Calculated properties

Compound; Space group; Functional; Remark; Pugh's ductility index (B/G); Longitudinal speed of sound [km s⁻¹]; Sound velocity vT (shear mode) [km s⁻¹]; Average elastic wave velocity vm [km s⁻¹]; Debye temperature (ΘD) [K]; Minimum lattice thermal conductivity κ_min [W/(m·K)]
Pd6Pt2Sn; #12; r2SCAN meta-GGA; metallic, and in good metals electrons carry most of the heat; 3.77; 4.38; 1.94; 2.19; 261; 0.74
AgTeF6; #163; r2SCAN meta-GGA; metallic, and in good metals electrons carry most of the heat; 0.84; 2.00; 1.36; 1.48; 168; 0.38